Within r²SCAN, SiO2 (Pna2_1) is found to have a bulk modulus of 19 GPa. Measurements on SiO2 (amorphous, fused silica) find a bulk modulus of 36.6 GPa. Within r²SCAN, IrPtBe2 (Fm-3m) is found to have a bulk modulus of 256 GPa. Within r²SCAN, PbHf2O6 (P4_2/mnm) is found to have a bulk modulus of 195 GPa. Y3NiAl3Si2 (P-62m) was studied in r²SCAN, where its bulk modulus equals 98 GPa. Within r²SCAN, LuScO3 (P6_3cm) is found to have a bulk modulus of 168 GPa. Within r²SCAN, BaAcFe2O5 (P4/mmm) is found to have a bulk modulus of 139 GPa. Within r²SCAN, YGa3 (P63/mmc) is found to have a bulk modulus of 78 GPa. InGaTeO6 (P321) was studied in r2SCAN+rVV10, where its bulk modulus equals 185 GPa. Ni3CuBe2Zn (I4mm) was studied in r²SCAN, where its bulk modulus equals 180 GPa. CsBeP (P63/mmc) was studied in r²SCAN, where its bulk modulus equals 45 GPa. Within r²SCAN, ZrNbGa2Al4 (P4mm) is found to have a bulk modulus of 121 GPa. Within r²SCAN, TiVW2 (Fm-3m) is found to have a bulk modulus of 228 GPa. Na2AlSi3ON5 (P31) was studied in r²SCAN, where its bulk modulus equals 178 GPa. Within r²SCAN, Pd5InTe2 (I4/mmm) is found to have a bulk modulus of 32 GPa. Within r²SCAN, W7ReC8 (P-6m2) is found to have a bulk modulus of 411 GPa. Within r²SCAN, Sc3AlO (Pm-3m) is found to have a bulk modulus of 109 GPa. 2H-BaNiO3 (P63/mmc) was studied in r²SCAN, where its bulk modulus equals 99 GPa. TiNi5Al2 (Cmmm) was studied in r²SCAN, where its bulk modulus equals 186 GPa. CsScHf3Zr8N16 (R-3m) was studied in r²SCAN, where its bulk modulus equals 70 GPa. CoN (F-43m) was studied in r²SCAN, where its bulk modulus equals 198 GPa. Na4AlSi7ON11 (P3_1) was studied in r²SCAN, where its bulk modulus equals 190 GPa. RbBeNbO4 (P31c) was studied in r²SCAN, where its bulk modulus equals 40 GPa. Within r2SCAN+rVV10, ThCuSn (P6_3/mmc) is found to have a bulk modulus of 101 GPa. Within r²SCAN, Zr2W3Re (R-3m) is found to have a bulk modulus of 235 GPa.